Calculated properties

formula & functional & remark & reaction energy (each species adsorbed separately) [eV] \\
\hline
dissociation step *CCHCHCC → *CHCC + *CHC on the (10-15) facet of Ru & optB88-vdW//rev-vdW-DF2 & not checked against measurements & 0.00 \\
CH$_{3}$CO(ads) → CH$_{3}$C(ads) + O(ads) on the Mo(110) surface & optB88-vdW//rev-vdW-DF2 & not checked against measurements & -1.69 \\